Task: estimate the DFT (r2SCAN) result for V_O near the interface of SiO$_2$ on Si$_{0.75}$Ge$_{0.25}$(110), Si$_{0.75}$Ge$_{0.25}$ lattice-matched in plane to Si (at a depth of 3.4 Å in amorphous SiO$_2$ from interface 2, 2-fold coordinated by Si) (remark: one site in one model; one charge is only metastable; its rebonding leaves an atom further out short of a bond; the same calculation in HSE06 missed its lab check).
Answer: trap energy E$_T$ − E$_V$ for the +2/0 transition, with respect to the Si$_{0.75}$Ge$_{0.25}$ valence band -0.62 eV